DFT results

| formula | symmetry | case | theory | result |
|---|---|---|---|---|
| In(TeO3)Cl | #14 | at 300 K | r2SCAN+rVV10 | median group velocity of heat-carrying phonons along the direction of lowest thermal conductivity 1.5 km/s; median lifetime of phonons carrying heat along the worst-conducting direction 35 ps |
| Ca3InN3 | #63 | - | r²SCAN | N a-axis RMS displacement at 298 K 0.084 Å; rms displacement u_rms of N along [010] at T = 298 K 0.090 Å; N c-axis RMS displacement at 298 K 0.092 Å |